gaseous Zn2(C5Me5)2 in the saturated vapor over solid Zn2(C5Me5)2 (molecular crystal, space group P-1, 2 formula units per primitive cell) was studied in rev-vdW-DF2 (remark: this method missed its lab check on differences between like compounds; melting and decomposition are ignored; this method overstates metal-organics' vapor pressures, on average over tenfold; a very soft mode may overstate the entropy and pressure; this functional's sublimation energies depend on the pseudopotentials), where its y$_i$ at T$_{sat}$(1 Torr) equals 1.
gaseous ZnC7H16O in the saturated vapor over solid Zn4(OCH2tBu)4(Et)4 (molecular crystal, space group P42/n, 2 formula units per primitive cell) was studied in PBE0-D4//rev-vdW-DF2 (remark: the same calculation in rev-vdW-DF2 missed its lab check on differences between like compounds; melting and decomposition are ignored; this method overstates metal-organics' vapor pressures, on average over tenfold; a very soft mode may overstate the entropy and pressure), where its y$_i$ at T$_{sat}$(1 Torr) equals 0.0086.
gaseous GaC5H15N2 in the saturated vapor over solid Ga2(NMe2)4(Me)2 (molecular crystal, space group P21/c, 4 formula units per primitive cell, an ordered model of a disordered crystal) was studied in rev-vdW-DF2 (remark: this method missed its lab check on differences between like compounds; melting and decomposition are ignored; this method overstates metal-organics' vapor pressures, on average over tenfold; this functional's sublimation energies depend on the pseudopotentials), where its y$_i$ at T$_{sat}$(1 Torr) equals 6.7e-05.
gaseous Ta4F20 in the saturated vapor over solid Ta4F20 (molecular crystal, space group C2/m, 1 formula unit per primitive cell) was studied in r2SCAN+rVV10//rev-vdW-DF2 (remark: the same calculation in rev-vdW-DF2 missed its lab check on differences between like compounds; melting and decomposition are ignored; a very soft mode may overstate the entropy and pressure), where its y$_i$ at T$_{sat}$(1 Torr) equals 0.55.
gaseous GaC9H19N2 in the saturated vapor over solid Ga2(C7H13N2)2(Me)4 (C7H13N2 has SMILES CC(C)[N-]C1=NCCC1) (molecular crystal, space group P21/c, 2 formula units per primitive cell, hypothetical packing copied from the Al analogue) was studied in PBE0-D4//rev-vdW-DF2 (remark: the same calculation in rev-vdW-DF2 missed its lab check on differences between like compounds; melting and decomposition are ignored; this method overstates metal-organics' vapor pressures, on average over tenfold), where its y$_i$ at T$_{sat}$(1 Torr) equals 0.99.
Within PBE0-D4//rev-vdW-DF2, gaseous Cu2(C7H12N3)2 in the saturated vapor over solid Cu2(C7H12N3)2 (C7H12N3 has SMILES C1CN=C2[N-]CCCN2C1) (molecular crystal, space group P21/c, 2 formula units per primitive cell) (remark: the same calculation in rev-vdW-DF2 missed its lab check on differences between like compounds; melting and decomposition are ignored; this method overstates metal-organics' vapor pressures, on average over tenfold; a very soft mode may overstate the entropy and pressure) is found to have a y$_i$ at T$_{sat}$(1 Torr) of 1.
gaseous AlCl3 in the saturated vapor over solid AlCl3 (layered structure, space group C2/m, 2 formula units per primitive cell) was studied in PBE0-D4//rev-vdW-DF2 (remark: the same calculation in rev-vdW-DF2 missed its lab check on differences between like compounds; melting and decomposition are ignored), where its y$_i$ at T$_{sat}$(1 Torr) equals 0.0024.